First-principles data

## a-InGaZnO$_4$ with an OH site density of 6.9 sites/nm², reaction O-[C3H9Si]* + MoO2Cl2 → O-MoO2Cl* + [C3H9Si]Cl at a full inhibitor layer of (dimethylamino)trimethylsilane (bound by SiMe3(NMe2) + H* → SiC3H9* + C2H7N; 3.4 per nm²), less one molecule per cell,, 1.16 nm² supercell
optB88-vdW//r2SCAN+rVV10 results
remark: not checked against measurements; an unconfirmed saddle; one patch of a glass that a learned potential made; other bonds change too; the slab has a lower form
E$_{TS}$ relative to the separated reactants: 0.49 eV
activation barrier relative to the adsorbed state: 1.86 eV

## one Ag atom on free-standing monolayer 1H-MoS2 with two S vacancies, one in each face and as close as they can be, at 2% biaxial tension
r2SCAN+rVV10 results
remark: not checked against measurements
energy barrier for passing through the monolayer from the landing site: 2.88 eV

## ZrCp(NMe2)3 adsorbed on θ-TaN(0001), with a full layer of NH in the places of the next N, molecular adsorbate, areal density 1.12 nm⁻²
r2SCAN+rVV10 results
remark: an idealized termination
shortest intermolecular-type (nonbonded) H···H distance, adsorbed species to surface: 2.02 angstrom
largest Zr-C bond length change upon adsorption: -0.048 angstrom
largest Zr-N bond length change upon adsorption: 0.029 angstrom
largest C-H bond length change upon adsorption: 0.015 angstrom

## CoSi$_2$ (Fm$\bar{3}$m), unsupported 1.84-nm-thick nanosheet with (111) faces, made, atomic layers: 18, termination: Si on Co (both surfaces), as-cut outer layer spacing: 0.77 Å, adsorbate: O (ordered, top surface), coverage: 8.2 atoms/nm², temperature: 300 K, current direction: [10$\bar{1}$]
PBEsol on rescaled r2SCAN geometries results
remark: not checked against measurements
conductance per unit width in the ballistic limit: 16.7 G₀/nm
area-normalized ballistic conductance: 0.704 ×10¹⁵ S/m²
conductance per unit cross section relative to bulk in the ballistic limit: 0.875
conductivity normalised by its bulk value at the same constant τ: 0.612
G$_{bal}$/G$_{bal}$,clean along the same crystal direction: 0.866

## single-layer MoS$_2$, one impact of a neutral 15 eV Ar atom, incident along the normal, aimed at a point 0.1 Å from the highest atom, which is S, on a line that passes 0.10 Å from S at the top and 1.73 Å from Mo 1.6 Å below the top, slab at 0 K, depths below the host's highest atom, negative above it
r2SCAN molecular dynamics results
remark: one trajectory, not a mean
ΔPE at 94.8 fs: 10.70 eV
ΔPE at 124.6 fs: 8.36 eV
ΔPE at 150 fs: 6.54 eV
ΔPE at 190.5 fs: 7.49 eV
ΔPE at 317.8 fs: 7.53 eV

## the gas-phase dissociative electron attachment e⁻ + WCl5(NCMe) → WCl4(NCMe)⁻ + Cl, NCMe: acetonitrile
r2SCAN-D4//ωB97X-D3(BJ) results
remark: not checked against measurements
thermodynamic threshold energy at 0 K: 1.02 eV

## S-doped Cu(110) (one substitutional dopant, site 1.2 Å below the surface), S displaced from the lattice site after relaxation
RPBE on rescaled rev-vdW-DF2 geometries results
remark: the same calculation in rev-vdW-DF2 missed its lab check on pure metals
substitution energy of S for Cu (S referenced to gas-phase H$_2$S minus H$_2$, Cu to solid Cu): -0.73 eV
segregation energy E$_{seg}$ with respect to the same type of site at a depth of 3.7 Å (negative if this site is favoured): -1.85 eV

## rock salt Ga0.75Sc0.25N with Gd on 16.7% of the cation sites, stress-free, one quasi-random Ga28Sc12Gd8N48 cell
r2SCAN+rVV10 results
mean Bader net atomic charge on gallium: 1.63 e
mean Bader net atomic charge on scandium: 1.92 e
mean Bader net atomic charge on gadolinium: 1.91 e
mean Bader net atomic charge on nitrogen: -1.75 e